Relaxed structures from a DFT study of the reaction Te(C2H5)2(g) → TeC2H5* + C2H5* (dissociative adsorption; TeC2H5 goes to the In atom and C2H5 to the P atom) at two bonded surface atoms (bare In and bare P) on clean InP(110)

They can include metastable forms, forms that only their symmetry keeps from distorting, and reference structures, such as a clean host or a free molecule. Many lattices were held, and may come from another functional. Learned potentials proposed many of the starting structures, and made any amorphous part.

A slab (4 C, 22 H, 30 In, 30 P and 1 Te atoms), relaxed in r2SCAN+rVV10 with the first 24 atoms held:
87
Lattice="12.4857 0 0 0 11.7716 0 0 0 27.5" pbc="T T F"
H 0 1.01 6
H 4.162 1.01 6
H 8.324 1.01 6
H 0 6.896 6
H 4.162 6.896 6
H 8.324 6.896 6
H 2.081 3.589 6.261
H 6.243 3.589 6.261
H 10.405 3.589 6.261
H 2.081 9.475 6.261
H 6.243 9.475 6.261
H 10.405 9.475 6.261
In 0 0 7.429
In 4.162 0 7.429
In 8.324 0 7.429
P 2.081 4.414 7.429
P 6.243 4.414 7.429
P 10.405 4.414 7.429
In 0 5.886 7.429
In 4.162 5.886 7.429
In 8.324 5.886 7.429
P 2.081 10.3 7.429
P 6.243 10.3 7.429
P 10.405 10.3 7.429
P -0.001 1.393 9.529
P 4.162 1.393 9.529
P 8.326 1.389 9.533
In 2.08 2.87 9.485
In 6.245 2.866 9.479
In 10.404 2.871 9.485
P 0.004 7.276 9.534
P 4.164 7.268 9.538
P 8.327 7.28 9.531
In 2.088 8.747 9.479
In 6.24 8.747 9.477
In 10.41 8.75 9.48
P 2.08 4.311 11.597
P 6.244 4.311 11.588
P 10.401 4.315 11.598
In 0.001 5.795 11.588
In 4.16 5.79 11.6
In 8.319 5.798 11.583
P 2.082 10.189 11.592
P 6.246 10.182 11.597
P 10.411 10.183 11.598
In 0.003 11.673 11.571
In 4.167 11.669 11.567
In 8.329 11.664 11.574
P 0.012 1.414 13.638
P 4.173 1.411 13.634
P 8.321 1.384 13.651
In 6.25 2.884 13.739
In 10.401 2.86 13.739
P 0.007 7.273 13.687
P 4.158 7.257 13.68
P 8.32 7.277 13.68
In 2.096 8.747 13.741
In 6.224 8.74 13.747
In 2.101 2.893 13.756
In 10.408 8.744 13.753
In 0 5.36 15.333
In 8.315 5.373 15.334
In 4.17 11.31 15.295
In 8.319 11.275 15.319
In 12.469 11.31 15.297
In 4.156 5.545 15.554
P 2.079 10.087 15.938
P 2.082 4.134 15.976
P 6.242 4.127 15.955
P 10.399 4.13 15.973
P 6.226 10.041 15.973
P 10.409 10.045 15.974
H 1.535 7.292 17.276
Te 4.694 6.902 18.139
C 1.613 7.292 18.367
H 3.023 8.936 18.381
H 3.314 4.651 18.652
H 1.514 6.263 18.722
H 0.767 7.869 18.755
C 2.911 7.934 18.802
H 5.045 4.386 18.875
C 4.211 5.038 19.141
H 3.012 7.997 19.888
C 4.042 5.19 20.639
H 3.202 5.841 20.892
H 3.839 4.212 21.087
H 4.94 5.594 21.113

A slab (4 C, 22 H, 30 In, 30 P and 1 Te atoms), relaxed in r2SCAN+rVV10 with the first 24 atoms held:
87
Lattice="12.4857 0 0 0 11.7716 0 0 0 27.5" pbc="T T F"
H 0 1.01 6
H 4.162 1.01 6
H 8.324 1.01 6
H 0 6.896 6
H 4.162 6.896 6
H 8.324 6.896 6
H 2.081 3.589 6.261
H 6.243 3.589 6.261
H 10.405 3.589 6.261
H 2.081 9.475 6.261
H 6.243 9.475 6.261
H 10.405 9.475 6.261
In 0 0 7.429
In 4.162 0 7.429
In 8.324 0 7.429
P 2.081 4.414 7.429
P 6.243 4.414 7.429
P 10.405 4.414 7.429
In 0 5.886 7.429
In 4.162 5.886 7.429
In 8.324 5.886 7.429
P 2.081 10.3 7.429
P 6.243 10.3 7.429
P 10.405 10.3 7.429
P 4.163 1.383 9.537
P 8.323 1.391 9.532
P 12.483 1.39 9.531
In 2.084 2.859 9.466
In 6.241 2.866 9.479
In 10.402 2.869 9.484
P 0.001 7.282 9.53
P 4.163 7.262 9.55
P 8.322 7.274 9.533
In 2.093 8.746 9.479
In 6.237 8.745 9.476
In 10.4 8.748 9.475
P 2.085 4.33 11.555
P 6.243 4.313 11.585
P 10.399 4.316 11.598
In 4.177 5.804 11.637
In 8.316 5.8 11.592
In 12.478 5.795 11.575
P 2.078 10.18 11.599
P 6.25 10.174 11.598
P 10.393 10.179 11.592
In 4.171 11.654 11.577
In 8.316 11.677 11.58
In 12.476 11.654 11.562
P 12.465 1.388 13.633
In 2.088 2.811 13.605
P 4.184 1.39 13.654
P 8.295 1.412 13.65
In 10.382 2.863 13.735
P 4.171 7.243 13.733
P 0.012 7.277 13.672
P 8.314 7.266 13.692
In 10.397 8.741 13.745
In 6.221 2.935 13.762
In 2.123 8.745 13.757
In 6.225 8.747 13.762
In 4.199 11.276 15.318
In 8.322 11.292 15.306
In 12.478 11.267 15.291
In 8.259 5.38 15.37
In 12.337 5.425 15.355
P 2.127 4.342 15.652
In 4.298 5.795 15.847
P 2.09 10.08 15.95
P 6.218 4.118 15.999
P 10.341 4.114 15.998
P 6.264 10.036 15.989
P 10.404 10.039 15.961
H 0.481 1.982 16.68
H 3.004 2.491 16.913
H 1.325 7.252 16.99
C 2.212 3.217 17.139
C 0.921 2.516 17.53
H 0.164 3.225 17.876
H 2.589 3.833 17.963
C 1.21 7.188 18.079
H 1.103 1.796 18.334
H 0.305 7.75 18.342
H 1.063 6.14 18.362
Te 4.307 6.73 18.44
H 2.586 8.814 18.434
C 2.424 7.786 18.758
H 2.323 7.769 19.845

A slab (4 C, 22 H, 30 In, 30 P and 1 Te atoms), relaxed in r2SCAN+rVV10 with the first 24 atoms held:
87
Lattice="12.4857 0 0 0 11.7716 0 0 0 27.5" pbc="T T F"
H 0 1.01 6
H 4.162 1.01 6
H 8.324 1.01 6
H 0 6.896 6
H 4.162 6.896 6
H 8.324 6.896 6
H 2.081 3.589 6.261
H 6.243 3.589 6.261
H 10.405 3.589 6.261
H 2.081 9.475 6.261
H 6.243 9.475 6.261
H 10.405 9.475 6.261
In 0 0 7.429
In 4.162 0 7.429
In 8.324 0 7.429
P 2.081 4.414 7.429
P 6.243 4.414 7.429
P 10.405 4.414 7.429
In 0 5.886 7.429
In 4.162 5.886 7.429
In 8.324 5.886 7.429
P 2.081 10.3 7.429
P 6.243 10.3 7.429
P 10.405 10.3 7.429
P 4.161 1.392 9.532
P 8.326 1.391 9.532
P 12.482 1.393 9.53
In 2.078 2.866 9.482
In 6.244 2.865 9.48
In 10.404 2.87 9.483
P -0.001 7.276 9.535
P 4.162 7.271 9.529
P 8.325 7.275 9.536
In 2.084 8.748 9.478
In 6.241 8.746 9.475
In 10.405 8.754 9.484
P 2.078 4.3 11.597
P 6.243 4.296 11.598
P 10.402 4.305 11.603
In 0.001 5.787 11.583
In 4.162 5.775 11.572
In 8.318 5.787 11.586
P 2.077 10.198 11.587
P 6.245 10.192 11.588
P 10.402 10.193 11.604
In 4.164 11.676 11.577
In 8.319 11.681 11.581
In 12.483 11.681 11.578
P 4.161 7.267 13.62
P 0.013 1.407 13.66
P 4.164 1.39 13.667
P 8.303 1.404 13.667
In 10.399 2.857 13.749
P 0.003 7.268 13.679
P 8.321 7.269 13.679
In 2.093 8.74 13.719
In 6.231 8.738 13.721
In 10.405 8.738 13.746
In 2.104 2.892 13.769
In 6.218 2.901 13.779
In 0.005 5.362 15.332
In 8.313 5.372 15.344
In 4.165 11.27 15.32
In 8.335 11.278 15.312
In 12.475 11.281 15.303
In 4.152 5.617 15.544
P 10.401 4.136 15.979
P 2.102 4.163 15.974
P 6.212 4.176 15.983
P 2.073 10.034 15.95
P 6.251 10.028 15.955
P 10.407 10.029 15.975
H 0.975 7.173 17.362
H 7.215 7.106 17.498
Te 4.107 7.574 17.805
C 1.133 7.178 18.447
H 2.534 5.516 18.541
H 5.591 5.469 18.613
C 7.024 7.108 18.577
C 2.471 6.57 18.82
H 1.051 8.22 18.764
C 5.662 6.521 18.897
H 0.32 6.609 18.91
H 7.111 8.145 18.909
H 7.812 6.521 19.06
H 2.686 6.678 19.885
H 5.404 6.63 19.952

A slab (4 C, 22 H, 30 In, 30 P and 1 Te atoms), relaxed in r2SCAN+rVV10 with the first 24 atoms held:
87
Lattice="12.4857 0 0 0 11.7716 0 0 0 27.5" pbc="T T F"
H 0 1.01 6
H 4.162 1.01 6
H 8.324 1.01 6
H 0 6.896 6
H 4.162 6.896 6
H 8.324 6.896 6
H 2.081 3.589 6.261
H 6.243 3.589 6.261
H 10.405 3.589 6.261
H 2.081 9.475 6.261
H 6.243 9.475 6.261
H 10.405 9.475 6.261
In 0 0 7.429
In 4.162 0 7.429
In 8.324 0 7.429
P 2.081 4.414 7.429
P 6.243 4.414 7.429
P 10.405 4.414 7.429
In 0 5.886 7.429
In 4.162 5.886 7.429
In 8.324 5.886 7.429
P 2.081 10.3 7.429
P 6.243 10.3 7.429
P 10.405 10.3 7.429
P 4.162 1.394 9.53
P 8.326 1.39 9.533
P 12.482 1.392 9.53
In 2.078 2.865 9.479
In 6.245 2.866 9.483
In 10.403 2.87 9.483
P 0.001 7.278 9.535
P 4.164 7.268 9.534
P 8.326 7.273 9.535
In 2.088 8.747 9.478
In 6.242 8.745 9.475
In 10.404 8.752 9.483
P 2.08 4.301 11.591
P 6.248 4.297 11.606
P 10.406 4.303 11.604
In 0.003 5.789 11.582
In 4.166 5.776 11.582
In 8.322 5.786 11.585
P 2.082 10.199 11.585
P 6.245 10.186 11.59
P 10.399 10.189 11.603
In 4.172 11.676 11.572
In 8.316 11.68 11.585
In 12.48 11.672 11.572
P 4.165 7.259 13.641
P 0.007 1.392 13.652
P 4.176 1.399 13.655
P 8.304 1.4 13.674
In 2.096 2.872 13.743
In 10.397 2.852 13.75
P 0.013 7.267 13.682
P 8.326 7.274 13.674
In 2.105 8.742 13.716
In 6.234 8.738 13.733
In 10.414 8.737 13.747
In 6.228 2.911 13.795
In 12.479 5.345 15.322
In 8.299 5.388 15.346
In 0.006 11.277 15.307
In 4.203 11.287 15.309
In 8.344 11.27 15.317
In 4.114 5.585 15.545
P 2.112 10.051 15.939
P 2.075 4.115 15.951
P 10.384 4.137 15.977
P 6.204 4.194 16.007
P 6.263 10.022 15.968
P 10.424 10.025 15.978
H 1.249 7.344 17.081
Te 3.764 7.355 17.918
C 1.612 7.136 18.092
H 1.453 6.08 18.323
H 3.691 4.79 18.698
H 1.188 9.122 18.825
H 5.261 5.494 19.101
H 12.394 7.941 19.12
C 0.995 8.083 19.1
C 4.182 5.637 19.184
H 1.378 7.918 20.11
C 3.727 5.827 20.617
H 2.644 5.951 20.683
H 4.196 6.699 21.08
H 3.991 4.946 21.211

A slab (4 C, 22 H, 30 In, 30 P and 1 Te atoms), relaxed in r2SCAN+rVV10 with the first 24 atoms held:
87
Lattice="12.4857 0 0 0 11.7716 0 0 0 27.5" pbc="T T F"
H 0 1.01 6
H 4.162 1.01 6
H 8.324 1.01 6
H 0 6.896 6
H 4.162 6.896 6
H 8.324 6.896 6
H 2.081 3.589 6.261
H 6.243 3.589 6.261
H 10.405 3.589 6.261
H 2.081 9.475 6.261
H 6.243 9.475 6.261
H 10.405 9.475 6.261
In 0 0 7.429
In 4.162 0 7.429
In 8.324 0 7.429
P 2.081 4.414 7.429
P 6.243 4.414 7.429
P 10.405 4.414 7.429
In 0 5.886 7.429
In 4.162 5.886 7.429
In 8.324 5.886 7.429
P 2.081 10.3 7.429
P 6.243 10.3 7.429
P 10.405 10.3 7.429
P 4.16 1.392 9.529
P 8.325 1.388 9.533
P 12.482 1.393 9.531
In 2.078 2.868 9.483
In 6.244 2.864 9.477
In 10.402 2.87 9.484
P 0 7.274 9.535
P 4.161 7.268 9.538
P 8.325 7.28 9.532
In 2.085 8.746 9.477
In 6.238 8.746 9.476
In 10.408 8.751 9.481
P 2.075 4.305 11.599
P 6.242 4.308 11.586
P 10.397 4.311 11.6
In 4.155 5.784 11.596
In 8.316 5.797 11.581
In 12.483 5.792 11.587
P 2.077 10.188 11.591
P 6.241 10.184 11.595
P 10.407 10.183 11.601
In 4.16 11.669 11.568
In 8.323 11.665 11.575
In 12.484 11.674 11.574
P 0.005 1.409 13.646
P 4.164 1.41 13.637
P 8.315 1.381 13.658
In 6.243 2.881 13.736
In 10.394 2.857 13.742
P 0.003 7.271 13.685
P 4.156 7.259 13.669
P 8.316 7.274 13.679
In 2.092 8.744 13.735
In 6.223 8.74 13.741
In 2.092 2.89 13.763
In 10.403 8.741 13.752
In 0 5.362 15.333
In 8.312 5.369 15.332
In 4.166 11.306 15.294
In 8.318 11.269 15.322
In 12.464 11.298 15.3
In 4.153 5.552 15.545
P 2.077 10.078 15.936
P 2.084 4.141 15.981
P 6.235 4.127 15.95
P 10.398 4.132 15.974
P 6.222 10.038 15.97
P 10.405 10.034 15.978
H 1.537 7.329 17.349
Te 4.741 6.956 18.091
C 1.664 7.305 18.435
H 3.051 8.969 18.41
H 3.393 4.71 18.711
H 5.135 4.445 18.817
H 1.6 6.266 18.77
C 2.969 7.963 18.826
H 0.826 7.856 18.876
C 4.321 5.101 19.135
H 3.113 8.017 19.907
C 4.259 5.267 20.638
H 3.443 5.926 20.944
H 5.19 5.672 21.042
H 4.083 4.295 21.11
